We ran MACE-MPA-0 (machine-learned potential) on Mo₃Ta₂C₂N₃ [P6̄m2, hexagonal] and found that its C44 is 92.88 GPa, its Hill-averaged Poisson ratio is 0.347, its speed of sound (longitudinal, polycrystalline) is 7.018 km/s, its transverse elastic wave velocity in the polycrystal is 3.397 km/s and its Debye temperature from elastic wave velocities is 518.3 K.